Within PET-OMat-S+D3(BJ) (machine-learned potential), Sb substituting for Se (site 1 of 4) in Mo4Se4TeS3 (space group Cm) (1 in 8) is found to have a substitution energy E_sub of 1.56 eV. A Zr(Y) center in cubic Laves phase Al2Y (1 out of 8) was studied in PBE, where its substitution energy E_sub equals 0.21 eV. A F(O) center in rutile IrO2 (1 out of 16) was studied in SevenNet-l3i5 (machine-learned potential), where its substitution energy E_sub equals -0.35 eV. Within r2SCAN, a Pb(Ti) center in CHfN2Ti2 (space group I4/mmm) (1 out of 10) (remark: doubtful: it includes the strain energy of another functional's geometry) is found to have a substitution energy E_sub of 7.77 eV. An In(Cd) center (site 2 of 3) in Cd5Se6Zn (space group R3) (1 out of 10) was studied in SevenNet-0+D3(BJ) (machine-learned potential), where its substitution energy E_sub equals 0.07 eV. A S(Br) center in BrCl2Rb3 (space group P-6m2) (1 out of 4) was studied in PET-OMat-S+D3(BJ) (machine-learned potential), where its substitution energy E_sub equals 2.92 eV. Y substituting for Hf in HfNI (space group R-3m) (1 in 8) was studied in PBE+D3(BJ), where its substitution energy E_sub equals 0.36 eV. A P(S) center (site 4 of 4) in 6R-S2Ta (space group R3m) (1 out of 16) was studied in PET-OMAD-S (machine-learned potential) (remark: doubtful: it includes the strain energy of another functional's geometry), where its substitution energy E_sub equals 2.01 eV. A Sb(Bi) center in Al2Bi2Cl8Cu2S3 (space group P6_3/m) (1 out of 4) was studied in PBE+D3(BJ), where its substitution energy E_sub equals 0.39 eV. Within r2SCAN, Cu substituting for Mg (site 1 of 2) in MgZn2O3 (space group Cm) (1 in 6) (remark: doubtful: it includes the strain energy of another functional's geometry) is found to have a substitution energy E_sub of 5.08 eV. Within PBEsol, Cr substituting for Ti in TiIrO4 (space group P-421m) (1 in 4) is found to have a substitution energy E_sub of 3.27 eV. A Ge(Sb) center in Bi2SbSe3 (space group P-3m1) (1 out of 4) was studied in PBEsol, where its substitution energy E_sub equals 0.01 eV. A Si(P) center (site 1 of 2) in F3P3Pb2Ti2 (space group P2/m) (1 out of 9) was studied in PBEsol, where its substitution energy E_sub equals 1.12 eV. A Sb(Te) center in Cd2SeTe (space group R3m) (biaxial ε∥ = -1.2% in (0001) ({111} in cubic indices), 1/7 substitution) was studied in revPBE+D3(BJ) (remark: doubtful: it includes the strain energy of another functional's geometry), where its substitution energy E_sub equals 1.69 eV. Within r2SCAN, a Br(Te) center (site 1 of 2) in SSeTe2Zr2 (space group P3m1) (1 out of 8) (remark: doubtful: it includes the strain energy of another functional's geometry) is found to have a substitution energy E_sub of -1.11 eV. Within MACE-MPA-0 (machine-learned potential), Br substituting for O (2-fold site) in TiO2 (space group Pnma) (1 in 16) (remark: doubtful) is found to have a substitution energy E_sub of 3.22 eV.